First-principles data

Crystal & System & Theory & Remark & Isotropic ¹¹⁹Sn hyperfine coupling a [MHz] & Axial ¹¹⁹Sn hyperfine coupling b (A∥ = a + 2b) [MHz] \\
\hline
cassiterite (SnO$_2$) & F substituting for O paired with N substituting for O, charge +1, spin 1/2, about C2v symmetry, nucleus: Sn with 5 O at 2.03 to 2.07 Å and 1 N at 2.15 Å, 2.15 Å from the atom with the most spin & r2SCAN on HSE06 geometries & the isotropic part lacks core polarization & 248 & 9.22 \\